According to r2SCAN+rVV10, a coherent, periodic (111) multilayer of perovskite-phase BaTiO₃ and CaTiO₃ (P1 phase, 3/1 stacking of cation planes, no applied stress) (remark: not checked against measurements) has an average bond length dav of Ba of 2.812 Å, a shortest Ba–ligand distance of 2.726 Å, an effective co-ordination number of barium of 11.8, a largest barium shift from the ideal position of 0.14 Å, an average bond length dav of Ca of 2.585 Å and a shortest Ca–ligand distance of 2.454 Å.

According to r2SCAN+rVV10, (Ga, Ta) co-doped BaZrO₃ perovskite (1 Ga and 1 Ta on Zr sites per 8 f.u.) (minimum-energy configuration among those examined, no residual stress, sp. gr. P4/m) (remark: not checked against measurements; its symmetry isn't settled) has an average bond length dav of Ba of 2.934 Å, a shortest Ba–ligand distance of 2.855 Å, an effective co-ordination number of barium of 11.9, a largest barium shift from the ideal position of 0.09 Å, an average bond length dav of Zr of 2.092 Å and a shortest Zr–ligand distance of 2.066 Å.

According to r2SCAN+rVV10, perovskite BaTiO3 with 1 Zn for Ba in 8 formula units (stress-free, space group P4mm) (remark: not checked against measurements) has an average bond length dav of Ba of 2.822 Å, a shortest Ba–ligand distance of 2.702 Å, an effective co-ordination number of barium of 11.5, a largest barium shift from the ideal position of 0.27 Å, an average bond length dav of Zn of 2.051 Å and a shortest Zn–ligand distance of 2.051 Å.